First-principles data

tungsten molybdenum nitride (W2MoN3) in P-6m2, No. 187, ε_biax = +2% in the (0001) plane by DFT (PBE) -> volume per atom 10.7 Å3/atom
Al2NP in P-6m2, No. 187 by rev-vdW-DF2 -> volume per atom 16.8 Å3/atom